Computed values

With LDA, we obtain for Ti₂TaNbNi₂Al₁₀ (space group No. 139) (remark: doubtful: it includes the strain energy of another functional's geometry) an energy of formation of -0.28 eV/atom.
Calculations on Hf₂ZrTiN₄ (space group No. 12) (uniaxial [100] strain of -1%) with r²SCAN yield a volume of 11.2 Å³/atom.